DFT results

HSE gives Sb at the Te position in ordered HgSe₀.₅Te₀.₅ (I4̄2d) (1 of 8 replaced) (remark: doubtful: it includes the strain energy of another functional's geometry) a substitution energy E_sub of 1.35 eV. r2SCAN+D3(BJ) gives the (110) surface of Al₂CS (I4̄2d) (d_slab = 7.1 Å) (remark: doubtful: it includes the strain energy of another functional's geometry) a γ_surf of 1.79 J/m2. SevenNet-0 (machine-learned potential) gives As substituting for Te (5-fold site) in a sheet of InSbTe2 (1 in 16) a substitution energy E_sub of 0.37 eV. HSE predicts that the (100) surface of BaIrRhP₂ (I4̄m2) (d_slab = 3.9 Å) (remark: doubtful: the cells may differ in a second way, such as a distortion that only some of them made, so their differences needn't come from the stated change) has a vacuum work function of 4.42 eV. GAM predicts that the (100) surface of ZrNbGa (P4/nmm) (d_slab = 9.6 Å) has a density of states N(E) averaged over approximately EF ± 0.2 eV of 0.955 states/eV per atom. HSE gives a neutral native Ag interstitial in Ba₂Pd₃AgSb₄ (P4̄m2) (30-atom cell, μi = μi(pure element)) (remark: doubtful: it includes the strain energy of another functional's geometry) an energy of formation of 1.26 eV. r²SCAN gives the (100) surface of RuRh₂Pt (I4/mmm) (d_slab = 5.7 Å) a calculated energy gap of 0.00 eV. HSE12 predicts that Au₂Cu₃ (R3̄m) has a density of states N(E) averaged over approximately EF ± 0.2 eV of 0.227 states/eV per atom.